Computed values

Formula	Symmetry	Case	Theory	Remark	Result
electron-induced loss of a singly charged fluorine cation from gas-phase SnFBr3 leaving neutral SnBr3 and 2 free electrons	-	-	PBE0-D3(BJ)//ωB97X-D3(BJ)	not checked against measurements	thermochemical threshold energy at 0 K 21.78 eV
Mo(CH2CHCH2)Cp(CO)2 adsorbed on Mo(110) precovered with 1.7 CH2CHCH2 per nm²	-	1.75 nm² cell	RPBE//rev-vdW-DF2	the same calculation in rev-vdW-DF2 missed its lab check on clean surfaces; an adsorbed state may be short-lived	adsorption energy (negative if bound) -1.73 eV
GaN:Mg (P6_3mc, N_Mg = 9.2×10²⁰ cm⁻³, substitutional on 2.08% of the Ga sublattice)	-	neutral dopants in a periodic supercell, undoped r2SCAN lattice parameters, without SOC	DFT (r2SCAN)	the same calculation in HSE06 missed its lab check	rise of the absorption edge (undoped host with as many holes in rigid bands) 0.229 eV; optical effective mass (undoped host with as many holes in rigid bands) 1.46 m_e; unscreened plasma energy (undoped host with as many holes in rigid bands) 0.931 eV
Mg occupying a single Si vacancy 1.4 Å below the MnP-type RhSi(011) surface with Si termination	-	axis convention b < a < c	rev-vdW-DF2	-	height of Mg above the clean surface's top atoms -1.48 Å; displacement of Mg from the lattice site 0.21 Å; distance from Mg to the nearest Rh 2.54 Å; distance from Mg to the nearest Si 2.64 Å; Bader charge of Mg 1.46 e; largest displacement of a host atom 0.32 Å
Cu (111), bare	-	reaction Hf(NO3)4 → HfN4O12* (with its ring open) at a full inhibitor layer of butanethiol (bound by BuSH → C4H9S* + ½ H2; 6.1 per nm²), less one molecule per cell,, in-plane cell area 1.48 nm², pressure of the gas 10 Pa	transition-state theory on r2SCAN+rVV10	not checked against measurements; from a constrained structure, not a true saddle; the inhibitors move aside, over an unknown barrier; the top may be a constrained point on the way into the layer; with estimated vibrations	log10 of the reverse rate constant in s⁻¹ (250 °C) -5.5; log10 of the reaction probability per collision (250 °C) -12.1
VS⁺ + S + 2e⁻ channel in electron ionization of gaseous VS2	-	-	r2SCAN-D4//ωB97X-D3(BJ)	not checked against measurements	thermochemical threshold energy at 0 K 12.09 eV
hydroxylated α-cristobalite SiO2(101) (single silanols, 4.9 OH/nm²)	-	adsorbed product of the step O-Mo(NMe2)3* → O-MoH(NMe2)2* + MeN=CH2 (earlier: Mo(NMe2)4 binds at O-H and loses NMe2 as HNMe2), coverage = 0.61/nm2	r2SCAN on r2SCAN+rVV10 geometries	not fully relaxed in its magnetic state; the product may have lower forms	shift of the vacuum level by the adsorbate (relative to the adsorbate-free surface) -0.84 eV
ZrNi2Al5	I4/mmm, No. 139	-	RPBE + Boltzmann transport	the same calculation in r2SCAN missed its lab check	phonon-limited resistivity at 673 K (along a) 29.7 μΩ cm; phonon-limited resistivity at 673 K (along c) 66.4 μΩ cm; phonon-limited resistivity at 673 K (averaged over directions) 36.4 μΩ cm
H interstitial near the amorphous Al2O3/amorphous InGa3Zn2O8 interface	-	within amorphous Al2O3, 2.6 Å off interface 1, attached to 1 O in charge state q = +1, to 1 Al in charge state q = -1	hybrid DFT (HSE06)	one site in one model; one charge is only metastable; this method missed its lab check	transition level above valence band of amorphous Al2O3 (+1/-1) 3.77 eV; transition level below conduction band of amorphous Al2O3 (+1/-1) 1.67 eV
gas-phase dissociative electron attachment e⁻ + GeMe3(OMe) → GeMe2(OMe) + CH3⁻	-	-	r2SCAN-D4//ωB97X-D3(BJ)	not checked against measurements	thermochemical threshold energy at 0 K 3.25 eV
P-4m2 Si3Ge with 7.5×10²⁰ Bi atoms/cm³ occupying 2.08% of the Si positions	-	ordered alloy, periodic array of neutral dopants, site beside 2 Si and 2 Ge, at the undoped r2SCAN lattice, site symmetry mm2, no spin-orbit coupling	TASK on r2SCAN geometries	the same calculation in HSE06 missed its lab check; another form is close in energy, and other methods may prefer it	optical effective mass (undoped host with as many electrons in rigid bands) 0.433 m_e; unscreened plasma energy (undoped host with as many electrons in rigid bands) 1.55 eV
the gas-phase dissociation Cu(acac)(C2H4) → Cu(acac) + C2H4	-	acac: acetylacetonato	r2SCAN-D4//ωB97X-D3(BJ)	not checked against measurements	bond dissociation energy at 0 K 2.02 eV
(001) face of silicon (2×1 structure, rest of the surface covered with H)	-	band of the Si-Si stretch of SiH2 bonded to two Si (mixed with the Si-Si stretch of SiH3 bonded to Si; motion of the slab's own bonds; one mode per cell) at the reacting site after the step Si2H6(g) → Si2H5* + H* (at the two atoms of one dimer (bare Si and bare Si)), lateral cell size 2.4 nm²	r2SCAN+rVV10	the product may have lower forms	mean length of the stretching bonds 2.351 Å; Cartesian force constant between the bond's two atoms (along the bond) 8.4 eV/Å²; share of the named motion in the band 44 %
the gas-phase dissociative ionization e⁻ + GaMe2(OCH2CF3) → GaMe2⁺ + OCH2CF3 + 2 e⁻	-	-	PBE0-D3(BJ)//ωB97X-D3(BJ)	not checked against measurements	thermochemical threshold energy at 0 K 10.01 eV
phosphosilicate glass (PSG) with P:Si = 1:8 (Si32P4O74 model)	-	reaction P-O + H2 → P-H + H-O of one molecule with one P-O bond, at a representative 1.57 Å P–O bond, attacked P coordinated by 4 O, leaving O by 1 P and 1 Si, P–O–Si angle 153°	r2SCAN+rVV10	the glass is a bond-switching model	zero-point correction to the energy of the molecule beside the bond before it reacts (relative to the free gas and the empty glass) 0.07 eV; zero-point correction to the reaction energy (from the free gas and the empty glass) 0.30 eV
Ge dangling bond bonded to two Si atoms and one Ge atom near the interface between SiO2 and fully relaxed Si0.25Ge0.75(001)	-	1.4 Å into the Si0.25Ge0.75 from interface 1, total charge 0, reaction: Ge• + HF → Ge-F + H	DFT (r2SCAN)	one path at one site in one model; the released atom ends up bonded, not free; only H's modes are counted; not checked against measurements	zero-point correction to the forward barrier (with hydrogen) -0.196 eV; zero-point correction to the forward barrier (with deuterium) -0.139 eV; zero-point correction to the reverse barrier (with hydrogen) -0.102 eV; zero-point correction to the reverse barrier (with deuterium) -0.072 eV; zero-point correction to the reaction energy (with hydrogen) -0.094 eV; zero-point correction to the reaction energy (with deuterium) -0.066 eV